Computed values

Y3NS2 (Immm, orthorhombic)
functional: DFT (r2SCAN)
imaginary part of the interband dielectric function at 3 eV: 1.6
imaginary part of the interband dielectric function at 5 eV: 4.8

Sr3Pd2Cu2Ge4 (Immm, orthorhombic)
functional: DFT (r2SCAN)
imaginary part of the interband dielectric function at 0.5 eV: 25
imaginary part of the interband dielectric function at 0.75 eV: 28
imaginary part of the interband dielectric function at 1 eV: 21
imaginary part of the interband dielectric function at 1.25 eV: 26
imaginary part of the interband dielectric function at 1.5 eV: 23
imaginary part of the interband dielectric function at 2 eV: 8.8

AuSn4As2 (P-1, triclinic)
functional: r²SCAN+rVV10
imaginary part of the interband dielectric function at 3 eV: 15
imaginary part of the interband dielectric function at 5 eV: 5.9

YPd6Zn (P4/mmm)
functional: DFT (r2SCAN)
imaginary part of the interband dielectric function at 0.5 eV: 50
imaginary part of the interband dielectric function at 0.75 eV: 50
imaginary part of the interband dielectric function at 1 eV: 34
imaginary part of the interband dielectric function at 1.25 eV: 21
imaginary part of the interband dielectric function at 1.5 eV: 19
imaginary part of the interband dielectric function at 2 eV: 17

Sr2Al7Sn (P-4m2, tetragonal)
functional: DFT (r2SCAN)
imaginary part of the interband dielectric function at 0.5 eV: 25
imaginary part of the interband dielectric function at 0.75 eV: 22
imaginary part of the interband dielectric function at 1 eV: 20
imaginary part of the interband dielectric function at 1.25 eV: 21
imaginary part of the interband dielectric function at 1.5 eV: 26
imaginary part of the interband dielectric function at 2 eV: 32

Li4Rh2TlIn (P-4m2, tetragonal)
functional: DFT (r2SCAN)
imaginary part of the interband dielectric function at 3 eV: 7.1
imaginary part of the interband dielectric function at 5 eV: 2.7

RbAu2Pb2 (C2/m, monoclinic)
functional: DFT (r2SCAN)
imaginary part of the interband dielectric function at 3 eV: 8.4
imaginary part of the interband dielectric function at 5 eV: 4.7

Y3Zr3IrTe2 (P-62m, hexagonal)
functional: DFT (r2SCAN)
imaginary part of the interband dielectric function at 3 eV: 12
imaginary part of the interband dielectric function at 5 eV: 8.0

MgSc2S3 (P-3m1, trigonal)
functional: DFT (r2SCAN)
imaginary part of the interband dielectric function at 3 eV: 0.84
imaginary part of the interband dielectric function at 5 eV: 6.3

BaRuAs (P4/nmm)
functional: r²SCAN+rVV10
imaginary part of the interband dielectric function at 0.5 eV: 14
imaginary part of the interband dielectric function at 0.75 eV: 17
imaginary part of the interband dielectric function at 1 eV: 18
imaginary part of the interband dielectric function at 1.25 eV: 14
imaginary part of the interband dielectric function at 1.5 eV: 16
imaginary part of the interband dielectric function at 2 eV: 9.7

SrCaAgIn (F-43m, cubic)
functional: DFT (r2SCAN)
imaginary part of the interband dielectric function at 0.5 eV: 73
imaginary part of the interband dielectric function at 0.75 eV: 21
imaginary part of the interband dielectric function at 1 eV: 10
imaginary part of the interband dielectric function at 1.25 eV: 6.2
imaginary part of the interband dielectric function at 1.5 eV: 5.4
imaginary part of the interband dielectric function at 2 eV: 6.9

Sr2Rh2Zn3 (C2/m, monoclinic)
functional: DFT (r2SCAN)
imaginary part of the interband dielectric function at 3 eV: 7.4
imaginary part of the interband dielectric function at 5 eV: 3.5